single adatom of Ni at a step of type A (square microfacet) on Hf(0001) / GGA-PBEsol (remark: the same calculation in r2SCAN+rVV10 missed its lab check on barriers) / hopping barrier on the upper terrace 0.309 eV / hopping barrier along the step's foot 0.648 eV / barrier for descending the step by a hop, from its upper edge 1.330 eV / Ehrlich-Schwoebel barrier by a hop (descent saddle less terrace saddle) 1.059 eV / barrier for descending the step by exchange, from its upper edge 0.693 eV / Ehrlich-Schwoebel barrier by exchange (descent saddle less terrace saddle) 0.422 eV